## NiTe$_{2}$Ti$_{3}$Zr$_{3}$ (space group P$\bar{6}$2m)
GGA-PBEsol results
line resistivity at 8 nm linewidth and 300 K (square cross-section): 29.2 μΩ cm

## In$_{4}$LuMgNi (space group P4/mmm)
GGA-PBEsol results
line resistivity at 8 nm linewidth and 300 K (square cross-section): 22.8 μΩ cm

## L12 NbRh$_{3}$
GGA-PBEsol results
line resistivity at 8 nm linewidth and 300 K (square cross-section): 19.3 μΩ cm

## AsLa$_{2}$Te (space group R$\bar{3}$m)
GGA-PBEsol results
line resistivity at 8 nm linewidth and 300 K (square cross-section): 48.5 μΩ cm

## shandite Ni$_{3}$Pb$_{2}$S$_{2}$
GGA-PBEsol results
line resistivity at 8 nm linewidth and 300 K (square cross-section): 145.7 μΩ cm

## H$_{4}$La$_{3}$Si (space group P4/mmm)
GGA-PBEsol results
line resistivity at 8 nm linewidth and 300 K (square cross-section): 75.3 μΩ cm

## CsCu2S2 (space group I4/mmm)
GGA-PBEsol results
line resistivity at 8 nm linewidth and 300 K (square cross-section): 51.7 μΩ cm

## D022 Ga$_{3}$Hf
GGA-PBEsol results
line resistivity at 8 nm linewidth and 300 K (square cross-section): 28.9 μΩ cm

## BClZr$_{2}$ (space group P6$_{3}$/mmc)
GGA-PBEsol results
line resistivity at 8 nm linewidth and 300 K (square cross-section): 43.0 μΩ cm

## ZnAl (space group P4/nmm)
GGA-PBEsol results
line resistivity at 8 nm linewidth and 300 K (square cross-section): 8.9 μΩ cm

## MoNNb (space group P4/nmm)
GGA-PBEsol results
line resistivity at 8 nm linewidth and 300 K (square cross-section): 23.1 μΩ cm

## Ti4GaC3 (space group R-3m)
GGA-PBEsol results
line resistivity at 8 nm linewidth and 300 K (square cross-section): 32.2 μΩ cm